| Formula | Symmetry | Functional | Result |
|---|---|---|---|
| V12RhGa3 | Pmmm | r2SCAN | Ga 4p orbital occupancy per atom 2.7; normalized first moment of the occupied Ga 4p projected density of states about E_F -2.95 eV |
| Sr6Se5S | C2/m | r²SCAN+rVV10 | Se 4p orbital occupancy per atom 5.5; Se 4p-band center vs. VBM (occupied states) -1.15 eV; S 3p orbital occupancy per atom 5.5; S 3p-band center vs. VBM (occupied states) -1.36 eV |
| intermetallic LaRu2Al3 | Cmcm | r2SCAN | La 5d orbital occupancy per atom 2.1; normalized first moment of the occupied La 5d projected density of states about E_F -2.10 eV; La 4f orbital occupancy per atom 0.2; normalized first moment of the occupied La 4f projected density of states about E_F -1.52 eV; Ru 4d orbital occupancy per atom 7.6; normalized first moment of the occupied Ru 4d projected density of states about E_F -2.10 eV |
| chromium palladium phosphide CrPdP | P-62m | r2SCAN | Cr 3d orbital occupancy per atom 5.0; normalized first moment of the occupied Cr 3d projected density of states about E_F -1.90 eV; Pd 4d orbital occupancy per atom 9.2; normalized first moment of the occupied Pd 4d projected density of states about E_F -4.03 eV; P 3p orbital occupancy per atom 3.8; normalized first moment of the occupied P 3p projected density of states about E_F -4.66 eV |
| Sn6TaOF15 | Cc | r2SCAN | Sn 5s orbital occupancy per atom 1.7; Sn 5s-band center vs. VBM (occupied states) -3.03 eV; Sn 5p orbital occupancy per atom 0.9; Sn 5p-band center vs. VBM (occupied states) -3.18 eV; Ta 5d orbital occupancy per atom 2.1; Ta 5d-band center vs. VBM (occupied states) -5.38 eV |
| lead zirconate titanate 50/50 | Pm | r2SCAN | Pb 6s orbital occupancy per atom 1.8; Pb 6s-band center vs. VBM (occupied states) -5.65 eV; Pb 6p orbital occupancy per atom 0.9; Pb 6p-band center vs. VBM (occupied states) -3.23 eV; Zr 4d orbital occupancy per atom 1.8; Zr 4d-band center vs. VBM (occupied states) -3.53 eV |
| intermetallic Sc4Pd3Ag | P4/mmm | r2SCAN | Sc 3d orbital occupancy per atom 1.8; normalized first moment of the occupied Sc 3d projected density of states about E_F -2.26 eV; Pd 4d orbital occupancy per atom 9.3; normalized first moment of the occupied Pd 4d projected density of states about E_F -3.74 eV; Ag 4d orbital occupancy per atom 9.7; normalized first moment of the occupied Ag 4d projected density of states about E_F -5.36 eV |
| thorium diantimonide | P4/nmm | r²SCAN+rVV10 | Th 6d orbital occupancy per atom 2.7; Th 5f orbital occupancy per atom 0.5; normalized first moment of the occupied Th 5f projected density of states about E_F -1.27 eV; Sb 5s orbital occupancy per atom 1.6; normalized first moment of the occupied Sb 5s projected density of states about E_F -8.96 eV; Sb 5p orbital occupancy per atom 3.4 |